compound, symmetry, system, method, remark, result
freestanding (110)-oriented tetragonal Hf0.5Zr0.5O2 (P42/nmc) thin film with a thickness of 6 cation layers, -, "indexed on a 3.6 × 3.6 × 5.2 Å cell, Hf and Zr in alternate planes, at +1.5% biaxial strain, bare, held to its symmetry", HSE06 on r2SCAN+rVV10 geometries, this method missed its lab check; keeps its phase only while its symmetry is held; the k-mesh can miss a band edge, "ionisation energy (from the bulk band edge, mean of both faces) 8.72 eV"
amorphous SiO2 with 4.1 OH/nm², -, "HfI4 adsorbed on a full inhibitor layer of butylphosphonic acid (bound by BuPO3H2 + OH* → PC4H10O3* + H2O; 3.4 per nm²), less one molecule per cell,, 1.45 nm² supercell, gas pressure 10 Pa", transition-state theory on ωB97M-V//r2SCAN+rVV10, not checked against measurements; one patch of a glass that a learned potential made; the slab has a lower form; with estimated vibrations, "log10 of the equilibrium fractional coverage by the intact molecule, ignoring reactions (250 °C) 0.0"
dissociation C5H11NO2S ⇌ C5H10NO2S⁻ + H⁺ in water, -, "ligand, in any protonation state: L-methioninate", ωB97M-V/SMD//B3LYP-D4 with 12 explicit outer waters, the method's mean absolute error on like measurements is 1.1 log units, pKa at 25 °C 9.0; standard Gibbs energy of reaction at 25 °C 51.3 kJ/mol
atomic H adsorbed on Ru(0001) precovered with 1.9 dmbd per nm², -, "1.59 nm² cell, dmbd: 2,3-dimethylbutadiene", r2SCAN+rVV10//rev-vdW-DF2, the same calculation in rev-vdW-DF2 missed its lab check on clean surfaces, formation energy (against H2(g)) -0.74 eV
wurtzite AlN with Zn on 8.33% of the cation sites and Ge on 8.33% of the cation sites, -, "stress-free, one quasi-random Al40Zn4Ge4N48 cell", HSE06, the same calculation in r2SCAN+rVV10 missed its lab check, electromechanical coupling kt² 5.8 %
manganese segregated at the Mo(001)∥TiN(001) coincidence interface, -, "A = 0.79 nm² per solute, coincidence lattice of 8:9 surface meshes, azimuthal rotation 45°, TiN strained by -0.7% and -0.7%", r2SCAN, "this method missed its lab check; an idealized interface, with no sites tried inside the TiN", Rice-Wang change in the work of separation per solute atom (negative if embrittling) (solute on the TiN fracture surface) 2.79 eV; change in the work of separation per area (solute on the TiN fracture surface) 0.56 J/m²
cobalt aluminide, No. 221, "freestanding 4.99 nm (110) film, d = 25 ML, current parallel to [001], T = 300 K", PBEsol, not checked against measurements, ballistic conductance per width 32.1 G₀/nm; ballistic conductance per cross-sectional area 0.498 ×10¹⁵ S/m²; ratio to the bulk's ballistic conductance per area 1.02; ratio to the bulk's conductivity (at the same constant relaxation time) 0.868
C adsorbed on the Ni/Si-terminated NiSi(111) surface with 13.0 preadsorbed Si atoms per nm², -, cell cross-section 1.16 nm^2, r2SCAN+rVV10//rev-vdW-DF2, the same calculation in rev-vdW-DF2 missed its lab check on clean surfaces; the surface itself rearranges, formation energy (against CH4(g) and H2(g)) 2.93 eV; change in adsorption energy from the clean surface (positive if weaker) 1.01 eV
O vacancy defect near the interface of an amorphous Al2O3 film with a β-Ga2O3(-201) substrate, -, "6.0 Å into the β-Ga2O3 from interface 2, at a site bonded to 4 Ga", HSE06, one site in one model; this method missed its lab check, effective correlation energy U (charge +1) -1.26 eV
removal of OH from gaseous IrF3(OH) to leave IrF3, -, -, ωB97M-V//ωB97X-D3(BJ), not checked against measurements, bond dissociation energy at 0 K 3.13 eV
elementary step CH2CHCHCHCCH* + * → CHCHCHCHCCH* + H* on θ-CuAl2(001) with Al termination, -, -, optB88-vdW//rev-vdW-DF2, the same calculation in rev-vdW-DF2 missed its lab check, activation barrier from the adsorbed reactant 1.31 eV; energy of the transition state relative to the gas-phase reactant -1.88 eV
amorphous In-Zn-O with In:Zn = 5:1, -, "O atom (bonded to 2 In and 2 Zn; to 3 In and 1 Zn without the defect; 3.31 Å from the defect) at an O vacancy holding one H (charge +1; as H on metal; the missing O was bonded to 4 In and 1 Zn; nearest metals Zn at 1.9 Å, In at 2.4 Å, In at 2.6 Å, In at 2.8 Å and In at 2.8 Å)", LAK on r2SCAN geometries, such values missed their lab check; a learned potential made the glass, quadrupole coupling C_Q of ¹⁷O -2.01 MHz
"nitrogen-doped HfO2, monoclinic P21/c polymorph, 3.12% anion-site substitution, 1.56% of O sites vacant as compensation", -, "σ = 0, Hf32O61N2 supercell", r2SCAN+rVV10, -, mean Born effective charge of Hf 5.10 e; mean Born effective charge of N -3.08 e; mean Born effective charge of O -2.57 e
a single Cu adatom on Cu(111) under 1.5% of biaxial tension, -, -, r2SCAN+rVV10, this method missed its lab check on metal adatoms, adsorption energy from the free atom (negative if bound) -3.187 eV
"SiCl/PtSi(011), Si-terminated (axes b < a < c)", -, cell cross-section 1.58 nm^2, rev-vdW-DF2, not checked against measurements; the surface itself rearranges, "mean formation energy per adsorbate (7.6 per nm², against SiH4(g), HCl(g) and H2(g)) -1.33 eV"
Ti2CdC MAX phase, -, after r2SCAN structural relaxation, LAK, -, ballistic conductance per area (across the (0001) plane) 0.195 ×10¹⁵ S/m²; ballistic conductance per area (across the (10-10) plane) 0.642 ×10¹⁵ S/m²; ballistic conductance per area (across the (11-20) plane) 0.622 ×10¹⁵ S/m²; ballistic conductance per area (across the (10-11) plane) 0.633 ×10¹⁵ S/m²